[DFT (LDA)] SrMnTiSe4 [Imma], biaxial ε∥ = +3%, (001) plane: N(E) within ~0.4 eV of EF = 0.303 states/eV per atom, spin polarisation in the vicinity of the Fermi level = 47.98 %, largest local magnetic moment (spin contribution) = 4.311 Bohr magnetons